First-principles data

Calculations on the (11$\bar{2}$0) face of rhombohedral InAlBi$_{2}$ (space group R$\bar{3}$m, rhombohedral) (6.4 Å slab) with DFT-PBE yield a mean NN distance of 2.930 angstrom, a film thickness (nucleus to nucleus) of 5.287 angstrom and a shortest nearest-neighbor distance of 2.744 angstrom. Calculations on a sheet of 2H-WSSe (space group P63mc) (3 layers) with PBE+D3(BJ) yield a mean NN distance of 2.453 angstrom, a vertical height h between the lowest and highest atoms of 15.75 angstrom and an average interlayer distance d of 6.243 angstrom. With DFT-PBEsol, we obtain for the (110) surface of Heusler VMn2Al (space group Fm-3m) (6.1 Å film) (remark: doubtful) a mean NN distance of 2.454 angstrom, a film thickness (nucleus to nucleus) of 4.433 angstrom and a shortest nearest-neighbor distance of 2.421 angstrom. With DFT-PBEsol, we obtain for the (010) surface of Ti3SeS2 (space group Cm) (4.9 Å film) a mean NN distance of 2.423 angstrom, a film thickness (nucleus to nucleus) of 4.101 angstrom and a shortest nearest-neighbor distance of 2.359 angstrom. With DFT-PBEsol, we obtain for the (11$\bar{2}$0) face of rhombohedral WSiC$_{2}$ (space group R3m, rhombohedral) (7.7 Å slab) a mean NN distance of 1.890 angstrom, a film thickness (nucleus to nucleus) of 6.504 angstrom and a shortest nearest-neighbor distance of 1.805 angstrom. With PBE+D3(BJ), we obtain for a sheet of LaTe3 (space group Cmcm) (2 layers) a mean NN distance of 3.168 angstrom, a vertical height h between the lowest and highest atoms of 22.46 angstrom and an average interlayer distance d of 13.02 angstrom. With DFT (LDA), we obtain for the (010) face of orthorhombic CaHfPt$_{2}$ (space group Amm2, orthorhombic) (10.1 Å slab) a mean NN distance of 2.688 angstrom, a film thickness (nucleus to nucleus) of 8.956 angstrom and a shortest nearest-neighbor distance of 2.589 angstrom. With DFT-PBE, we obtain for the (100) face of monoclinic Si$_{3}$C$_{2}$Ge (space group C2, monoclinic) (10.2 Å slab) a mean NN distance of 1.974 angstrom, a film thickness (nucleus to nucleus) of 9.779 angstrom and a shortest nearest-neighbor distance of 1.828 angstrom. Calculations on the (001) face of tetragonal NaLuO$_{2}$ (space group I4$_{1}$/amd, tetragonal) (10.1 Å slab) with DFT-PBE yield a mean NN distance of 2.191 angstrom. With DFT-PBEsol, we obtain for the (001) face of rock-salt SrO (7.7 Å slab) a mean NN distance of 2.511 angstrom, a film thickness (nucleus to nucleus) of 5.069 angstrom and a shortest nearest-neighbor distance of 2.488 angstrom. Calculations on the (11$\bar{2}$0) face of hexagonal NbP (space group P$\bar{6}$m2, hexagonal) (9.9 Å slab) with DFT-r2SCAN yield a mean NN distance of 2.497 angstrom, a film thickness (nucleus to nucleus) of 8.316 angstrom and a shortest nearest-neighbor distance of 2.444 angstrom. With DFT-PBEsol, we obtain for the (11$\bar{2}$0) face of rhombohedral CoAlO$_{3}$ (space group R$\bar{3}$, rhombohedral) (7.2 Å slab) a mean NN distance of 1.837 angstrom, a film thickness (nucleus to nucleus) of 6.636 angstrom and a shortest nearest-neighbor distance of 1.780 angstrom. With DFT (LDA), we obtain for the (11-20) surface of YScAlN3 (space group P3m1) (7.9 Å film) a mean NN distance of 2.046 angstrom, a film thickness (nucleus to nucleus) of 6.817 angstrom and a shortest nearest-neighbor distance of 1.857 angstrom. Calculations on the (10$\bar{1}$0) face of rhombohedral NiPt (space group R$\bar{3}$m, rhombohedral) (5.5 Å slab) with DFT-PBE yield a mean NN distance of 2.535 angstrom, a film thickness (nucleus to nucleus) of 4.638 angstrom and a shortest nearest-neighbor distance of 2.461 angstrom. With DFT-PBE, we obtain for the (100) face of tetragonal PbMgO$_{2}$ (space group P4/nmm, tetragonal) (4.8 Å slab) a mean NN distance of 2.057 angstrom, a film thickness (nucleus to nucleus) of 3.461 angstrom and a shortest nearest-neighbor distance of 1.859 angstrom. Calculations on the (100) face of monoclinic FeNiSi$_{2}$ (space group P2$_{1}$, monoclinic) (13.4 Å slab) with DFT-PBE (remark: doubtful) yield a mean NN distance of 2.324 angstrom, a film thickness (nucleus to nucleus) of 11.80 angstrom and a shortest nearest-neighbor distance of 2.290 angstrom. With DFT-PBEsol, we obtain for the (111) face of CaF2-type CoSi$_{2}$ (15.3 Å slab) a mean NN distance of 2.288 angstrom, a film thickness (nucleus to nucleus) of 13.60 angstrom and a shortest nearest-neighbor distance of 2.267 angstrom. Calculations on the (010) surface of VW (space group Cmmm) (8.8 Å film) with DFT-PBEsol yield a mean NN distance of 2.606 angstrom, a film thickness (nucleus to nucleus) of 6.533 angstrom and a shortest nearest-neighbor distance of 2.585 angstrom. Calculations on the (001) face of MnP-type ZrTe (7.0 Å slab) with DFT-PBE yield a mean NN distance of 2.898 angstrom, a film thickness (nucleus to nucleus) of 5.905 angstrom and a shortest nearest-neighbor distance of 2.877 angstrom. Calculations on a (10$\bar{1}$0)-oriented film of GaAs (ca. 10 Å thick, outermost arsenic exchanged for nitrogen) with DFT (LDA) yield a mean NN distance of 2.178 angstrom, a vertical height h between the lowest and highest atoms of 6.532 angstrom and a first-neighbor distance from a substitutional site to the film's host atoms of 1.831 angstrom. With DFT (LDA), we obtain for the (11$\bar{2}$0) face of rhombohedral MgAg (space group R$\bar{3}$m, rhombohedral) (6.0 Å slab) a mean NN distance of 2.728 angstrom, a film thickness (nucleus to nucleus) of 4.788 angstrom and a shortest nearest-neighbor distance of 2.675 angstrom. With DFT-PBE, we obtain for the (100) face of perovskite YTiO$_{3}$ (5.7 Å slab) a mean NN distance of 1.976 angstrom, a film thickness (nucleus to nucleus) of 4.675 angstrom and a shortest nearest-neighbor distance of 1.838 angstrom. Calculations on a (001)-oriented film of VB (ca. 9 Å thick, outermost vanadium exchanged for nickel) with DFT-PBE yield a mean NN distance of 1.950 angstrom, a vertical height h between the lowest and highest atoms of 7.253 angstrom and a first-neighbor distance from a substitutional site to the film's host atoms of 2.066 angstrom. With DFT (LDA), we obtain for the (010) face of monoclinic TaVF (space group Cm, monoclinic) (4.6 Å slab) a mean NN distance of 2.066 angstrom, a film thickness (nucleus to nucleus) of 4.358 angstrom and a shortest nearest-neighbor distance of 2.001 angstrom.